Computed values

formula	symmetry	system	theory	remark	three-axis average of the transverse orbital MR at a field-mean free path product of 100 T nm [%]	three-axis average of the transverse orbital MR at a field-mean free path product of 1000 T nm [%]	relative resistivity change from orbital motion in a longitudinal magnetic field, averaged over three axes at Bℓ = 100 T nm [%]	relative resistivity change from orbital motion in a longitudinal magnetic field, averaged over three axes at Bℓ = 1000 T nm [%]
B27-TiB	-	structure optimized with r2SCAN, axes chosen so that a > c > b	r2SCAN + Boltzmann transport with a constant mean free path	not checked against measurements	0.35	18	0.12	5.7
InPd5P	P4/mmm	r2SCAN lattice parameters and atomic positions	HSE06 + Boltzmann transport with a constant mean free path	not checked against measurements	1.0	39	0.23	9.3
Tl5Sr3	Cmcm	r²SCAN meta-GGA geometry, axes labelled c, a, b from longest to shortest	LAK + Boltzmann transport with a constant mean free path	not checked against measurements	4.4	82	2.4	36
RhLaGe2	Cmcm	relaxed using the r2SCAN functional, c the shortest axis and b the longest	PBEsol + Boltzmann transport with a constant mean free path	not checked against measurements	2.2	47	0.95	21
Ir2La3	R-3	r2SCAN lattice parameters and atomic positions	r2SCAN with spin–orbit coupling + Boltzmann transport with a constant mean free path	not checked against measurements; the structure isn't fully relaxed	4.7	110	2.6	52
Sc3NiSi3	C2/m	r2SCAN structure, axes b < a < c	PBEsol + Boltzmann transport with a constant mean free path	not checked against measurements	2.1	47	1.2	28
Os2BaP2	I4/mmm	r2SCAN lattice parameters and atomic positions	PBEsol + Boltzmann transport with a constant mean free path	not checked against measurements	0.53	29	0.17	5.2
γ-TiH	P42/mmc	r2SCAN lattice parameters and atomic positions	r2SCAN + Boltzmann transport with a constant mean free path	not checked against measurements; the lattice has imaginary phonons at 295 K in one or more functionals	1.3	44	0.19	6.1
In2RhBa	Cmcm	r2SCAN-relaxed structure, a < c < b	r2SCAN with spin–orbit coupling + Boltzmann transport with a constant mean free path	not checked against measurements	2.5	62	0.85	13
NiZr4P	P4/mcc	r2SCAN lattice parameters and atomic positions	LAK + Boltzmann transport with a constant mean free path	not checked against measurements	5.5	120	2.2	29
In3Lu5	P63/mcm	r2SCAN lattice parameters and atomic positions	r2SCAN + Boltzmann transport with a constant mean free path	not checked against measurements; a lower, magnetic state may exist	4.0	98	1.8	28
In4PdSr	Cmcm	r2SCAN-relaxed structure, a < c < b	r2SCAN + Boltzmann transport with a constant mean free path	not checked against measurements	3.8	72	1.5	22
Ag2BaAs2	I4/mmm	r2SCAN lattice parameters and atomic positions	r2SCAN + Boltzmann transport with a constant mean free path	not checked against measurements	2.0	68	0.43	8.0
PdSe	P42/m	r2SCAN lattice parameters and atomic positions	LAK + Boltzmann transport with a constant mean free path	not checked against measurements; its Fermi surface is small, so slight doping could change this greatly; it has a gap, or nearly one, in some functional, so may be no metal	2.9	200	0.15	3.6
AlPt2	Pnma	r²SCAN meta-GGA geometry, axes labelled c, a, b from longest to shortest	r2SCAN with spin–orbit coupling + Boltzmann transport with a constant mean free path	not checked against measurements	2.0	52	0.75	18
Au2La	P6/mmm	r2SCAN lattice parameters and atomic positions	PBEsol + Boltzmann transport with a constant mean free path	not checked against measurements; the lattice has imaginary phonons at 295 K in one or more functionals	1.0	37	0.43	8.5
CuHf2Ge4	Cmcm	relaxed using the r2SCAN functional, c the shortest axis and b the longest	LAK + Boltzmann transport with a constant mean free path	not checked against measurements	3.9	86	2.0	25
Ni4La3Si4	Immm	r²SCAN geometry, a < b < c setting	r2SCAN + Boltzmann transport with a constant mean free path	not checked against measurements	2.8	65	0.94	15
NiScC2	P4/nmm	r2SCAN lattice parameters and atomic positions	LAK + Boltzmann transport with a constant mean free path	not checked against measurements	0.79	23	0.42	8.6
Ti2Rh6B	Fm-3m	r2SCAN structure	r2SCAN with spin–orbit coupling + Boltzmann transport with a constant mean free path	not checked against measurements	0.80	34	0.21	5.3
Os3LuB2	P6/mmm	r2SCAN lattice parameters and atomic positions	r2SCAN with spin–orbit coupling + Boltzmann transport with a constant mean free path	not checked against measurements	1.8	42	0.49	13
RhNbSi	Pnma	r²SCAN meta-GGA geometry, axes labelled c, a, b from longest to shortest	PBEsol + Boltzmann transport with a constant mean free path	not checked against measurements	2.6	87	1.1	23
TaPt3	Pmmn	r2SCAN structure, axes a < c < b	r2SCAN + Boltzmann transport with a constant mean free path	not checked against measurements	1.3	37	0.55	12
L12 InPt3	Pm-3m	r2SCAN lattice parameters and atomic positions	HSE06 + Boltzmann transport with a constant mean free path	not checked against measurements	0.74	31	0.48	21